Calculated properties

PBE0@PBE run on zabuyelite (lithium carbonate) [C2/c, No. 15], (001) surface plane, 11.5 Å film finished: valence band maximum below the vacuum level = 7.92 eV
r²SCAN+D4 run on InGaN2 [P3m1], (11-20) surface, 5.0 Å film finished: valence band maximum below the vacuum level = 5.47 eV
PBE run on ordered Ga0.75Al0.25As0.75Sb0.25(11-20) surface [P3m1, No. 156], 6.2 Å film finished: valence band maximum below the vacuum level = 5.13 eV
PBE run on Al2PAs [Pmn21], (110) surface, 10.2 Å film finished: valence band maximum below the vacuum level = 5.34 eV
LDA run on Rb2CaHfSe4(010) surface [C2/m, No. 12], 10.1 Å film finished: valence band maximum below the vacuum level = 3.98 eV
AM05 run on molybdenum disulfide, neutral S on the Mo site in a sheet, 36-atom cell finished: valence band maximum below the vacuum level = 5.44 eV
PBEsol run on monoclinic InGaO3(100) surface [C2/m, No. 12], 12.7 Å film finished: valence band maximum below the vacuum level = 6.74 eV
r2SCAN run on SnSb2Te4, sheet finished: valence band maximum below the vacuum level = 4.82 eV
vdW-DF-cx run on vacancy-ordered double perovskite cesium hexachlorostannate(110) surface, 14.6 Å film finished: valence band maximum below the vacuum level = 7.08 eV
PBE+U run on Mg2Zn3Te5 [R3m], (010) surface, 6.6 Å film finished: valence band maximum below the vacuum level = 5.55 eV
HSE06 run on Hf3SeS5, ultrathin sheet finished: valence band maximum below the vacuum level = 6.71 eV
PBEsol run on YbH2 [Pnma], (110) surface, 5.9 Å film (remark: 4f levels left out) finished: valence band maximum below the vacuum level = 4.44 eV
LDA run on SnGeSe2 [Pmc21], sheet, 1 layer (remark: doubtful) finished: valence band maximum below the vacuum level = 5.10 eV
r2SCAN run on chalcopyrite CdSnP2 [I-42d], (110) surface, 8.3 Å film finished: valence band maximum below the vacuum level = 5.47 eV
PBEsol+D3 run on BiSb [R3m], (11-20) surface, 13.3 Å film finished: valence band maximum below the vacuum level = 4.52 eV
PBE run on WMoTe4 [Pmmn], sheet, 2 layers finished: valence band maximum below the vacuum level = 4.64 eV
LAK run on Sb2SeTe2, ultrathin sheet, under +0.75% of biaxial strain in its plane (remark: doubtful) finished: valence band maximum below the vacuum level = 5.55 eV
PBE run on ordered Sn0.5Si0.5O2(010) surface [Cmmm, No. 65], 6.4 Å film finished: valence band maximum below the vacuum level = 7.35 eV
HSE06@PBE run on aluminum arsenide, (110)-cut slab, about 12 Å thick finished: valence band maximum below the vacuum level = 5.74 eV
PBEsol run on cubic Cs3AlF6 [Fm-3m], (110) surface, 9.8 Å film finished: valence band maximum below the vacuum level = 6.71 eV
PBEsol run on HfS2, sheet finished: valence band maximum below the vacuum level = 6.41 eV
r2SCAN run on ZnO, (10-10) film, about 14 Å thick, with Cd for the outermost Zn finished: valence band maximum below the vacuum level = 5.10 eV
PBE+D3(BJ) run on ordered Al0.5Ga0.5Cl3 [C2, No. 5], ultrathin sheet, 2 layers finished: valence band maximum below the vacuum level = 7.84 eV
HSE06@PBE run on magnesium silicon nitride(11-20) surface [R-3m, No. 166], 8.5 Å film finished: valence band maximum below the vacuum level = 5.54 eV